First-principles data

near-interfacial V_O defect with one F atom added, a-HfO$_2$ on a-In$_2$O$_3$, at a depth of 0.0 Å in amorphous HfO$_2$ from interface 1 by HISS (remark: one site in one model; shallow levels aren't counted) → q for E$_{VBM}$ ≤ E$_F$ ≤ E$_{CBM}$ in a-In$_2$O$_3$ 1 e